harmonic transition-state theory on rev-vdW-DF2 gives the reaction cyclo[C(CH2CH3)CH2CH2CH2CH]* → cyclo[C(CH2CH3)CH2CH2CHCH]* + H* on Ru(10-15) (remark: this method missed its lab check on barriers) a log10 of the forward rate coefficient in s⁻¹ at 200 °C of 12.0, a log10 of the forward rate coefficient in s⁻¹ at 300 °C of 12.3, a log10 of the forward rate coefficient in s⁻¹ at 400 °C of 12.5, a base-10 logarithm of the per-site reverse rate constant in s⁻¹ at 300 °C and unit coverages of 7.2 and a log10 of the reactive sticking probability at 300 °C of 0.0.
harmonic transition-state theory on rev-vdW-DF2 predicts that AlHI* dissociation to AlH* + I* at the (110) surface of molybdenum (remark: this method missed its lab check on barriers; an adsorbate has partly split) has a log10 of the forward rate coefficient in s⁻¹ at 200 °C of 12.1, a log10 of the forward rate coefficient in s⁻¹ at 300 °C of 12.1 and a log10 of the forward rate coefficient in s⁻¹ at 400 °C of 12.1.